Q: What does LAK on r²SCAN geometries give for a Zn atom (neighbours O at 1.89, 1.98 and 2.00 Å; nearest metal Ga at 2.78 Å; 2.04 Å from the defect) at an O vacancy (charge +1; the missing O was bonded to 1 Ga and 2 Zn; nearest metals Ga at 1.5 Å, Zn at 2.0 Å, Zn at 2.0 Å, Ga at 2.9 Å and Ga at 3.0 Å) in melt-quenched amorphous InGaZnO4 (quench rate 3 K/ps) (remark: a learned potential made the glass; this form is never the stable one in HSE06)?
A: The s-projected atomic spin population (PAW sphere) is 0.017 electrons, the atomic p spin population (PAW sphere) is 0.029 electrons and the on-site d spin population (PAW sphere) is 0.017 electrons.